Calculated properties

| Compound | Space group | System | Method | Remark | Result |
|---|---|---|---|---|---|
| 3C-CSi | F4̄3m | beryllium-for-silicon substitution (BeSi), net spin 1 μB at charge -1 and 0 μB at charge -2 | DD-r2SCAN | such barriers missed their lab check, and real ones can be far lower | classical electron capture barrier at charge -1 from the configuration coordinate diagram 0.05 eV; Marcus-theory energy barrier to electron capture, initial charge -1 0.09 eV; Marcus activation energy for hole capture by the defect in charge state -2 0.19 eV |
| monoclinic HfO2 | P21/c | La on Hf's site next to S on O's site, charge +1, on the O site with 3 Hf at 2.04 to 2.14 Å | DFT-r2SCAN | such values missed their lab check | initial-state O 1s ΔBE referenced to the defect-free host (1 atom, distance to defect center 2.4 Å, algebraic minimum over 2 nonequivalent sites at that distance) 0.05 eV; initial-state chemical shift of the oxygen 1s binding energy, referenced to the perfect lattice, for the atom with the higher value of 2 distinct kinds lying 2.4 Å from the centre of the defect 0.13 eV; initial-state O 1s core-level shift ΔE_B with respect to the perfect crystal for the atom at 2.6 Å from the defect centre 0.09 eV; initial-state O 1s core-level shift ΔE_B with respect to the perfect crystal for the atom at 2.8 Å from the defect centre 0.28 eV; initial-state O 1s ΔBE referenced to the defect-free host (1 atom, distance to defect center 2.9 Å, algebraic minimum over 2 nonequivalent sites at that distance) -0.16 eV; initial-state chemical shift of the oxygen 1s binding energy, referenced to the perfect lattice, for the atom with the higher value of 2 distinct kinds lying 2.9 Å from the centre of the defect 2.62 eV |
| a shorted capacitor of polar (Pca21) HfO2 (111) between Ru(0001) electrodes | - | 6 cation planes thick, hcp Ru strained to fit the film, abrupt single-domain model, polarization counted from cubic fluorite, with 1/2 O removed and 1/2 N added for each outermost cation at its top interface, polarized toward the top interface | LDA on r2SCAN+rVV10 geometries | not checked against measurements; includes any change in the interface's reconstruction | energy change from the stoichiometric interface (relative to O2 and N2 at 0 K, uncorrected) 1.83 eV per O replaced |
| amorphous phase of In-Ga-Zn-O with 2:1:2 cation stoichiometry | - | O atom (bonded to 2 In and 1 Zn; 3.86 Å from the defect) at an O vacancy (charge +2; the missing O was bonded to 2 In and 1 Ga; nearest metals Ga at 2.0 Å, In at 2.2 Å, In at 2.5 Å, Ga at 3.3 Å and Zn at 3.6 Å) | LAK on r2SCAN geometries | such values missed their lab check; a learned potential made the glass; includes a lasting rearrangement of the glass | NQCC C_Q for ¹⁷O 1.84 MHz |
| amorphous HfO₂ on an amorphous InGaZn₄O₇ substrate | - | O atom (bonded to 2 Zn at 1.95 to 1.97 Å and 1 Hf at 2.06 Å; 3.1 Å from the defect's centre; 0.5 Å into the amorphous InGaZn4O7 from the interface) at an O vacancy (charge 0; 2.7 Å into the amorphous InGaZn4O7 from the interface) in a stack | HSE06 ΔSCF | atoms' shifts narrowly missed their lab check; one small model of the interface | E_B(O 1s, with defect) − E_B(O 1s, same atom without defect) 0.04 eV |
| amorphous oxide of In and Ga in the atomic ratio 2:1 | - | O atom (bonded to 1 In and 2 Ga; 2.96 Å from the defect) at interstitial H (charge +1; as a hydroxyl; nearest metals Ga at 2.4 Å, In at 2.6 Å, Ga at 2.7 Å, In at 2.7 Å and Ga at 2.8 Å) | DFT-r2SCAN | not checked against measurements; a learned potential made the glass; without the cell's charged background, about 0.2 eV higher per unit of positive charge; with the core hole its sign may differ | initial-state O 1s core-level binding energy shift relative to the O average in the defect-free film 0.63 eV; O 1s binding energy shift without final-state effects, relative to the same atom in the absence of the defect 0.19 eV |
| reaction Al(iPr-amd)Cl* → AlCl* + iPr-amd* on Al-terminated NiAl(100) | - | iPr-amd: N,N'-diisopropylacetamidinate | rev-vdW-DF2 | this method missed its lab check; DFT didn't follow the whole path | activation energy from the adsorbed reactant 1.01 eV |
| diamond cubic Si | Fd-3m | Bi on Si's site next to Sb on Si's site, net spin 0 μB at charge +2 and 1 μB at charge +1 | HISS | the pair isn't bound at some charges | mass-weighted displacement ΔQ between charge states +2 and +1 1.25 amu^½ Å; largest atom displacement on changing charge state, +2/+1 0.09 Å |
| TaN | P-62m | Re migration by the interstitial mechanism | DFT-r2SCAN | not checked against measurements | activation energy for migration in the [001] direction 2.48 eV; barrier to long-range 3D migration 3.11 eV |
| Mo(110) (clean surface) | - | Co atom (bonded to 3 C and N, and to 3 Mo of the surface) of intact adsorbed Co(CO)3(NO), coverage 0.89 per nm² | PBEsol ΔSCF on r2SCAN+rVV10 geometries | its lab check passed, but had no case like this; its calibration, in a metal, may not carry over; less sure for a transition metal in a compound | Co 2p3/2 BE (vs. E_F, one-point calibration to experiment) 779.27 eV |
| reaction Al(EtCp)Cl* → AlCl* + (EtCp)* on Al/Ru-terminated RuAl(110) | - | - | rev-vdW-DF2 | this method missed its lab check; an adsorbate's ring lies on the surface, and has nearly left its metal | activation energy from the adsorbed reactant 0.11 eV |
| bare Rh(111) | - | ordered monolayer of the sulfonic acid C4H10O3S (R-SO3H → RSO3* + ½ H2, R = butyl), 4.02 molecules per nm², 1 per cell | optB88-vdW on rev-vdW-DF2 geometries | not checked against measurements | reaction energy per molecule relative to the uncoated surface and gas-phase molecules (negative = favorable) -1.60 eV |
| free-standing β-Ga₂O₃ (100) slab (C2/m phase) with 6 cation layers | - | indexed on a 12.2 × 3.0 × 5.8 Å cell, 2×1 cell, with 5 H2O taken up on each face per 35 Å² cell | r2SCAN+rVV10 | this method missed its lab check | surface formation energy (mean of both faces, relative to the crystal and free H2O at 0 K) -0.98 J/m^2; energy of adsorption on the initially bare film, per H₂O (negative when energetically favoured) -0.827 eV |
| reaction Ni(tmeda)Cl2* → Ni(CH3N(CH2)CH2CH2N(CH3)CH3)Cl2* + H* on Ni/Si-terminated NiSi(111) precovered with 3.9 I per nm² | - | 1.54 nm² cell, tmeda: tetramethylethylenediamine | optB88-vdW//rev-vdW-DF2 | the same calculation in rev-vdW-DF2 missed its lab check on clean surfaces' barriers; the barrier may be too high, as the path starts above the reactants' lowest state; the barrier may be too low, as DFT didn't follow the whole path | activation energy from the adsorbed reactant 1.97 eV |
| cubic TeZn | F4̄3m | palladium-for-zinc substitution (PdZn) | DD-RSH-CAM | - | closest palladium–tellurium distance, charge state +1 2.60 Å; off-center displacement of Pd (charge state +1) 0.09 Å; closest palladium–tellurium distance, charge state 0 2.61 Å; off-center displacement of Pd (charge state 0) 0.17 Å; closest palladium–tellurium distance, charge state -1 2.62 Å; off-center displacement of Pd (charge state -1) 0.04 Å |
| S vacancy near the a-HfO₂/monolayer-MoS₂ interface | - | 1.5 Å into the monolayer MoS2 from interface 2, total charge +1, reaction: H in the S vacancy → the vacancy + H on a nearby anion | r2SCAN+rVV10 | one path at one site in one model; the products have a lower arrangement; only H's modes are counted; not checked against measurements | ΔE_ZPE‡ (forward, H) 0.012 eV; ΔZPE of the forward barrier for D 0.008 eV; ZPE correction to the reverse activation energy (H) -0.118 eV; zero-point vibrational energy correction to the reverse activation barrier, deuterium isotope -0.083 eV; reaction-energy shift from zero-point motion for ¹H 0.130 eV; zero-point energy contribution to ΔE of reaction, with deuterium 0.092 eV |